{"compound": "half-Heusler HoPtSb", "method": "DFT (r2SCAN)", "enthalpy of formation [eV atom⁻¹]": -1.38}
{"compound": "Mg2Au3Ga", "space_group": "P-3m1", "method": "DFT (r2SCAN)", "enthalpy of formation [eV atom⁻¹]": -0.45}
{"compound": "KMg₂FeAlSi₃O₁₂", "space_group": "P1", "method": "r²SCAN+U", "enthalpy of formation [eV atom⁻¹]": -2.85}
{"compound": "Rb₂CeScS₄", "space_group": "P2/m", "method": "r²SCAN+rVV10", "enthalpy of formation [eV atom⁻¹]": -2.04}
{"compound": "BaSrHfNbO₆", "space_group": "F-43m", "method": "DFT (r2SCAN)", "enthalpy of formation [eV atom⁻¹]": -3.33}
{"compound": "Zn2FeWO6", "space_group": "P1", "method": "r²SCAN+U", "enthalpy of formation [eV atom⁻¹]": -1.85}
{"compound": "Li₃U₂ZrS₆", "space_group": "C2/m", "method": "DFT (r2SCAN)", "enthalpy of formation [eV atom⁻¹]": -1.73}
{"compound": "Sr₂AlV₁₁O₂₂", "space_group": "Amm2", "method": "r²SCAN+U", "enthalpy of formation [eV atom⁻¹]": -2.69}